We ran PET-OMat-S (machine-learned potential) on Cd3 S2 Se2 Zn1 (No. 160) and found that its formation energy from the elements is -0.63 eV/atom.
When 4H-NbSe2 is calculated with MS2 (remark: doubtful: it includes the strain energy of another functional's geometry), the formation energy from the elements is -0.89 eV/atom.
We ran r2SCAN on Br1 Cl1 H8 I2 Li4 O4 (No. 6) (remark: doubtful: it includes the strain energy of another functional's geometry) and found that its formation energy from the elements is -1.35 eV/atom.
We ran MACE-MPA-0 (machine-learned potential) on Al3 Ga1 In4 O12 (No. 146) and found that its formation energy from the elements is -2.22 eV/atom.
When Ge1 Se1 Sn1 Te1 (No. 6) is calculated with rev-vdW-DF2, the formation energy from the elements is -0.24 eV/atom.
When C3 Ti1 V2 (No. 71) is calculated with PET-MAD-S 1.6 (machine-learned potential), the formation energy from the elements is -0.74 eV/atom.
When an isolated sheet of In2 S1 Se1 (No. 186) (1 monolayer) is calculated with PET-OMat-S+D3(BJ) (machine-learned potential), the formation energy from the elements is -0.47 eV/atom.
We ran PBE+D3(BJ) on Ge1 Sb4 Sn1 Te8 (No. 8) and found that its formation energy from the elements is -0.14 eV/atom.
When As2 P1 Sb3 Sr3 Zn6 (No. 157) is calculated with PBEsol, the formation energy from the elements is -0.54 eV/atom.
We ran PW91 on Ge1 O4 Si1 (No. 5) (remark: doubtful: it includes the strain energy of another functional's geometry) and found that its formation energy from the elements is -2.16 eV/atom.
When CaZrCo4Si4 (C2/m) is calculated with MACE-MPA-0 (machine-learned potential), the formation energy from the elements is -0.70 eV/atom.
When N2 Ti3 (No. 167) is calculated with WC (remark: doubtful: it includes the strain energy of another functional's geometry), the formation energy from the elements is -1.82 eV/atom.